Simulation summary

Crystal, Symmetry, measured, Theory, Bulk elastic modulus [GPa]
rock salt indium arsenide, "Fm-3m, #225", "bulk modulus 40.6 GPa (rock-salt, high-pressure phase, extrapolated to zero pressure, EDXD)", MACE-MPA-0 (machine-learned potential), 63
Al6B2N2AsP5, "P1, #1", -, PET-OMat-S (machine-learned potential), 99
In2NSb, "Pmc2_1, #26", -, DFT-PBEsol, 70
WMo2Nb2Ta, "C2/m, #12", -, PET-MAD-S 1.6 (machine-learned potential), 162
GaIn2As2Sb, "Pm, #6", -, DFT-PBEsol, 54
Ru2B3C, "Fmm2, #42", -, MACE-MPA-0 (machine-learned potential), 303
ScZrRuIr, Imm2, -, DFT (r2SCAN), 187
BeHg4Se5, I-4, -, PET-OMat-S (machine-learned potential), 46
Hf2AgCuK2S6, "Amm2, #38", -, PET-OMat-S (machine-learned potential), 38
Hg2Zn3SeTe4, R3m, -, DFT-PBEsol, 48
Si3Te4, "C2/m, #12", -, SevenNet-l3i5 (machine-learned potential), 23
Al2AgPd6, "Fmmm, #69", -, DFT-PBEsol, 177
ZnBeTe2, "Pmc2_1, #26", -, PET-MAD-S 1.6 (machine-learned potential), 50
LaYZn4Ga4, Cmmm, -, PET-OMat-S (machine-learned potential), 72
TaNb3Mo4, P2/m, -, PET-OMat-S (machine-learned potential), 213
NiFe2Mn, "P4mm, #99", -, PET-OMat-S (machine-learned potential), 89